Simulation summary

A C atom (bonded to H, O and 2 C; one of 4 alike) of intact adsorbed Ti(OiPr)4 on clean, distorted cubic TaN(100) surface (adsorption density 0.65 nm⁻²) was studied in RPBE ΔSCF on r2SCAN+rVV10 geometries (remark: its lab check passed, but had no case like this; the thin slab distorts; the surface is metastable, as it has a lower form; the slab is probably too thin, so it may be 0.4 eV off; the hole is probably overscreened in this small cell), where its core-level C 1s binding energy (from the Fermi level, calibrated to one measured line) equals 287.29 eV.